First-principles data

Compound  Space group  Method  Result  experiment
Rb2AgF3  C2/c  r2SCAN shifted to the HSE06 gap  refractive index at long wavelengths 1.52; electronic permittivity 2.30; refractive index at 589 nm 1.53; birefringence at long wavelengths 0.025; birefringence at 589 nm 0.030; Abbe number 48  -
Na2La(CO3)(PO4)  P21/m  r2SCAN shifted to the HSE06 gap  refractive index at 589 nm (along b) 1.55; refractive index at 589 nm (nearly perpendicular to the bc plane) 1.60; refractive index at 589 nm (at 8° from c) 1.63  -
BaMgInGa2  I-4m2  DFT-r2SCAN  reflectance (450 nm) 58 %; reflectance (550 nm) 53 %; reflectance (633 nm) 53 %; reflectance (650 nm) 54 %  -
SrGeO3  C2/c  DFT-r2SCAN  electron density of states mass 0.43 m_e; effective density of conduction states at 300 K 7e+18 per cm³; distance to the next conduction band 1.49 eV; hole mass 4.1 m_e; hole density of states mass 4.6 m_e; effective density of valence states at 300 K 2.5e+20 per cm³  -
Y3PdAl3Ge2  P-62m  DFT-r2SCAN  wavelength (dip in reflectance) 530 nm; reflectance (dip in reflectance) 47 %  -
GdUH2I4  P-6m2  r2SCAN+rVV10 shifted to the HSE06 gap  refractive index at 589 nm (across c) 2.92; refractive index at 589 nm (along c) 2.34  -
Sr2LaSbO6  P21/c  DFT-r2SCAN  shear modulus 58.5 GPa; Young's modulus 153 GPa; Poisson ratio 0.30; density 5.85 g/cm³; hydrostatic bulk modulus 130 GPa; universal anisotropy index 0.37  Sr2LaSbO6 (cubic, Fm-3m): density 5.91 g/cm³
CeRuS3  Pnma  DFT-r2SCAN  distance to the next valence band 0.00 eV  -
TaNb6  I4/mmm  DFT-r2SCAN  electrons per atom (filled shells, Ta 5d) 3.9; band centre from the Fermi level (filled shells, Ta 5d) -1.67 eV; electrons per atom (filled shells, Nb 4d) 4.2; band centre from the Fermi level (filled shells, Nb 4d) -1.65 eV  -
Ca5Ge2N6  C2/m  DFT-r2SCAN  distance to the next valence band 0.03 eV  -
Ni6ZnGa  P4/mmm  DFT-r2SCAN  elastic constant (C11) 254 GPa; elastic constant (C12) 169 GPa; elastic constant (C13) 170 GPa; elastic constant (C33) 254 GPa; elastic constant (C44) 131 GPa; elastic constant (C66) 130 GPa  -
CoTi(PO4)2  P-1  r2SCAN+U shifted to the HSE06 gap  refractive index at long wavelengths 1.87; electronic permittivity 3.49; refractive index at 589 nm 1.92; birefringence at long wavelengths 0.067; birefringence at 589 nm 0.079; Abbe number 20  -
ScNiCuIn  F-43m  DFT-r2SCAN  mean Bader basin volume (Sc) 10.7 Å³; mean Bader basin volume (Ni) 16.8 Å³; mean Bader basin volume (Cu) 15.8 Å³; mean Bader basin volume (In) 19.1 Å³  -
Hf2TiZn  P4/mmm  DFT-r2SCAN  elastic constant (C11) 151 GPa; elastic constant (C12) 76.8 GPa; elastic constant (C13) 107 GPa; elastic constant (C33) 123 GPa; elastic constant (C44) 83.1 GPa; elastic constant (C66) 42.7 GPa  -
Zn3WN4  Pmn21  r2SCAN shifted to the HSE06 gap  refractive index at long wavelengths 2.47; electronic permittivity 6.11; refractive index at 589 nm 2.58; birefringence at long wavelengths 0.058; birefringence at 589 nm 0.071; Abbe number 19  -
NbMoO4  Cmmm  r2SCAN+U  mean Bader charge (Nb) 2.88 e; mean Bader charge (Mo) 2.06 e; mean Bader charge (O) -1.23 e  -
VMo5Rh6  Immm  DFT-r2SCAN  unscreened plasma energy of free electrons 6.88 eV; least unscreened plasma energy over polarisations 6.70 eV; lowest plasmon 9.95 eV; plasmonic quality −ε1/ε2 at 633 nm 0.11; sunlight absorbed by an opaque piece 31 %; daylight through a 10 nm film 9 %  -
Dy4Zn5Ge6  Cmc21  DFT-r2SCAN  volume 19.7 Å³/atom  -
Cs4RbK3Cl8  R-3m  r2SCAN+SOC  valence spin splitting 0.00 meV; valence spin splitting coefficient α 0.00 eV Å; conduction spin splitting 0.00 meV; conduction spin splitting coefficient α 0.00 eV Å  -
BaAgIn4  Cmcm  DFT-r2SCAN  interband ε2 (0.5 eV) 111; interband ε2 (0.75 eV) 77; interband ε2 (1 eV) 61; interband ε2 (1.25 eV) 46; interband ε2 (1.5 eV) 31; interband ε2 (2 eV) 17  -
Lu15YO24  C2  DFT-r2SCAN  field gradient Vzz (Y) -6.88 ×10²¹ V/m²; field gradient's asymmetry (Y) 0.53  -
Y4Sb2PSe  P2/m  r2SCAN+rVV10  states at the Fermi level per eV per atom of its element (Y 4d) 0.37; states at the Fermi level per eV per atom of its element (Sb 5s) 0.002; states at the Fermi level per eV per atom of its element (Sb 5p) 0.089; states at the Fermi level per eV per atom of its element (P 3p) 0.058; states at the Fermi level per eV per atom of its element (Se 4p) 0.047  -
Y3WB7  Cmcm  DFT-r2SCAN  mean Bader charge (Y) 1.64 e; mean Bader charge (W) 0.85 e; mean Bader charge (B) -0.82 e  -
BaZnGe  P63/mmc  DFT-r2SCAN  nearest neighbours (Zn–Ge) 2.55 Å; nearest neighbours (Ba–Zn) 3.54 Å  -